| Compound | Symmetry | Case | Functional | Calculated largest gap near E_F [eV] | Calculated ε(lowest unoccupied) − ε(highest occupied) [eV] |
|---|---|---|---|---|---|
| MgZn2S3 | P31m | neutral S vacancy (next to 1 Mg and 3 Zn), 36-atom cell | PBEsol | 2.031 | 2.031 |